First-principles data

PBE gives Sn substituting for In in chalcopyrite AgInSe2 [I-42d] (1 in 8) a unit cell dimension a of 6.213 angstrom, a lattice parameter c of 12.01 angstrom, a ⟨dNN⟩ (dopant site, 4-fold coordination) of 2.711 angstrom and a per-atom volume change ΔV/V0 of 0.740 %.